Simulation summary

formula	space group	system	method	remark	result	lab value
BaScAs	P4/nmm	(101) surface, 15.9 Å slab	hybrid DFT (HSE06)	doubtful: it includes the strain energy of another functional's geometry	surface energy 0.8 J/m²	-
Fr2ScInCl6	Fm-3m	(110) surface, 7.7 Å slab	DFT (r2SCAN)	-	electron affinity 2.6 eV	-
Zr5In3	P63/mcm	neutral interstitial O atom, 32-atom simulation cell	TPSS	-	density of states within about 0.4 eV of the Fermi level 0.975 states/eV per atom	-
InGa4N2As3	R3m	(11-20) surface, 3.7 Å film	SevenNet-0 (machine-learned potential)	-	surface energy 0.1 J/m²	-
LaRh6Sn4	P-6m2	Pb dopant on a Sn site (9-fold site), 1 in every 12 substituted	DFT (r2SCAN)	-	substitution energy 1.3 eV	-
CsNaHgF6	P312	neutral interstitial O atom, 27-atom simulation cell	DFT-PBEsol	-	largest shift of a host atom 2.029 Å	-
Ta2AlC MAX phase	P63/mmc	(10-10) surface, 5.3 Å slab	hybrid DFT (HSE06)	doubtful: it includes the strain energy of another functional's geometry	surface energy 2.9 J/m²	-
YMnRuC2	I-4m2	neutral vacancy on the Ru sublattice, 25-atom simulation cell	HSE12	-	density of states within about 0.4 eV of the Fermi level 0.287 states/eV per atom; spin polarisation near the Fermi level -14.02 %; largest spin moment on one atom 2.805 μB	-
NbW5Mo2	I4/mmm	neutral antisite Nb on the Mo sublattice, 32-atom simulation cell	DFT (r2SCAN)	-	density of states within about 0.4 eV of the Fermi level 0.410 states/eV per atom	-
Mg7InSn2	I4/mmm	(100) surface, 9.6 Å slab	DFT (r2SCAN)	-	mean distance to the nearest neighbour 2.920 Å; distance between the film's outermost nuclei 8.780 Å; shortest distance between two atoms 2.859 Å	-
AuIn	P63/mmc	(10-10) surface, 3.7 Å slab	HISS+SOC	doubtful	density of states within about 0.2 eV of the Fermi level 0.392 states/eV per atom	-
PbPo	Fm-3m	-	hybrid DFT (HSE06)	-	calculated band gap 0.7 eV	-
Ca2PdAu	-	slab cut parallel to the (010) plane, ca. 9 Å thick, in the ordered crystal's own setting	HISS+SOC	-	calculated band gap 0.0 eV	-
PdGeTe	P213	neutral antisite Te on the Ge sublattice, 24-atom host supercell, chemical potentials taken from the elemental phases	DFT (r2SCAN)	-	formation energy 0.1 eV	-
RuCo2CuAl4	I4/mmm	(100) surface, 3.9 Å film	PBEsol+DMFT	-	largest lasting moment of a d shell in the paramagnet 1.045 μB; largest instantaneous moment of a d shell 1.588 μB; mass enhancement of the quasiparticles 3.356	-
Pd2AgSn	P4/mmm	Au substituting for Pd, 1 in 16	SCAN+rVV10	doubtful: it includes the strain energy of another functional's geometry	substitution energy 0.6 eV	-
CaY2Cu6	P6/mmm	neutral Cu interstitial, 27-atom host supercell, chemical potentials taken from the elemental phases	DFT-PBEsol	-	formation energy 0.6 eV	-
SrScHfPt2	I-4m2	-	DFT-PBEsol	without LO-TO splitting	highest zone-center phonon frequency 250 cm⁻¹	-
anatase (titanium dioxide)	-	(110) surface, 6.7 Å slab	DFT-PBEsol	-	ionization potential 6.5 eV	TiO2 (anatase, I41/amd): ionisation energy = 7.3 eV (valence band maximum relative to vacuum)
CaGeO3 perovskite	Pnma	Pd substituting for Ca, 1 in 8	hybrid DFT (HSE06)	-	lattice constant a 5.292 Å; lattice constant b 7.429 Å; lattice constant c 5.235 Å; mean distance from the doped site to its 8 nearest neighbours 2.472 Å; change in volume per atom -0.342 %	-
NiPS	Pca21	neutral vacancy on the Ni sublattice, 24-atom host supercell, chemical potentials taken from the elemental phases	DFT (r2SCAN)	-	formation energy 2.3 eV	-
LiNbO3-type lithium tantalate	-	-	MN15-L	-	calculated widest gap near the Fermi level 4.690 eV; calculated gap between filled and empty levels 4.690 eV	band gap = 4.7 eV
Zr2GaN	R3m	(11-20) surface, 4.8 Å slab	DFT-PBEsol	-	work function 3.3 eV	-
Au7Cu2	P-62m	(10-10) surface, 13.3 Å slab	DFT (r2SCAN)	-	calculated band gap 0.0 eV	-